Simulation summary

## H adatom on clean W(110), surface coverage 0.88 /nm²
RPBE results
shortest bond from adsorbate H to surface W: 1.93 angstrom